DFT results

r²SCAN gives intermetallic Sr₂Ni₂In₃ (C2/m) a modulus of elasticity in shear of 28.3 GPa, a modulus of elasticity in tension of 72.5 GPa, a transverse contraction ratio of 0.28, a density ρ of 6.39 g cm⁻³, a B of 53.9 GPa and a universal anisotropic index of 0.64.